At the r²SCAN level, Zr3Ta2HfN6 (space group P-6m2) (on the lattice of HfTa2Nb3N6) shows an ab-plane electron-phonon resistivity at 300 K of 43.22 μΩ-cm, a total EPC strength λ of 0.531 and an electron mean free path at 300 K of 4.712 nm. At the mTASK level, HgKCsF6 (space group P3m1) (on the lattice of CsRbHgF6) (remark: doubtful: the average over energy may be far from the value at the Fermi level itself, and can even change the other way) shows a D(E) averaged from about 0.2 eV below to about 0.2 eV above EF of 1.109 states/eV per atom. According to r²SCAN, Li4Rb2KCsTe4 (space group I4mm) has a theoretical density of 3.712 g/cc, an avg. NN distance rNN of 3.139 angstrom, an a-axis length of 7.010 angstrom, a c-axis lattice parameter of 16.04 angstrom, an avg. distance from Cs to its 14 NNs of 3.962 angstrom and an avg. distance from K to its 14 NNs of 3.901 angstrom. At the PET-OMat-S (machine-learned potential) level, GaCuNi2 (space group P4/mmm) (+4.5% shear strain between [110] and [001]) shows a total energy per atom referenced to zero strain of 7.801 meV/atom and a tangential stress of 4.759 GPa. According to r²SCAN, ReBaN3 (space group Cmcm) (on the lattice of BaMnN3) (remark: without LO-TO splitting) has a highest Γ-point phonon frequency of 1350 1/cm. According to N12, Ba2Cu3S5 (space group Cmmm) (+3% biaxial strain in the (001) plane, other dimensions held) has a D(E) averaged from about 0.2 eV below to about 0.2 eV above EF of 0.376 states/eV per atom, a total energy per atom referenced to zero strain of 18.80 meV/atom and a direction-averaged in-plane stress σip (positive for tension) of 4.264 GPa. According to HSE06, Zr4N (space group Cmmm) (remark: doubtful: it includes the strain energy of another functional's geometry) has a formation energy per atom of -0.8 eV atom⁻¹. At the rSCAN level, Mg3CdO4 (space group Pmm2) shows a harmonic average of the effective mass of holes over crystal directions of 1.000 m₀.